First-principles data

Task: estimate the r2SCAN+rVV10 result for one Cl2 molecule in a-SiO<sub>2</sub> (transition-state structure in the ring of 8 Si and 8 O forming one cell's limiting constriction, whose centre lies 2.08 Å from the nearest atom of the undistorted network, shortest contact 2.78 Å from guest Cl to host O) (remark: a learned potential made the glass).
Answer: highest harmonic frequency of the guest (host atoms fixed) 540 cm⁻¹, 2nd highest harmonic frequency of the guest (host atoms fixed) 250 cm⁻¹, 3rd highest harmonic vibrational wavenumber of the guest in the rigid glass 170 cm⁻¹, 4th highest harmonic frequency from the guest-only partial Hessian 160 cm⁻¹ and 5th highest harmonic frequency from the guest-only partial Hessian 150 cm⁻¹

Task: estimate the r2SCAN+rVV10 result for one Ne atom in amorphous hydrogenated silicon carbonitride (a-SiCN:H) containing 21 at.% hydrogen (Si<sub>46</sub>N<sub>32</sub>C<sub>26</sub>H<sub>28</sub> model) (static geometry at the minimum-energy site of one simulation cell, centre 2.6 Å from the closest atom of the guest-free glass, closest contact Ne···H = 2.61 Å) (remark: the glass is a bond-switching model).
Answer: highest harmonic frequency of the guest (host atoms fixed) 80 cm⁻¹, 2nd highest harmonic frequency of the guest (host atoms fixed) 60 cm⁻¹ and 3rd highest harmonic vibrational wavenumber of the guest in the rigid glass 40 cm⁻¹